Computed values

We ran r2SCAN+rVV10 on the reaction RuCpEt(CO)2 → RuC9H10O2* (in which its C bonds to the surface's N; RuCpEt(CO)2 = dicarbonyl(cyclopentadienyl)(ethyl)ruthenium) on distorted cubic TaN(100), bare (surface cell area 1.54 nm²) (remark: a structure isn't fully relaxed; the ideal slab's distortion is peculiar to this cell) and found that its C–N separation at the saddle point for the bond that forms is 1.77 Å and its TS imaginary frequency (lower bound) is 455 1/cm.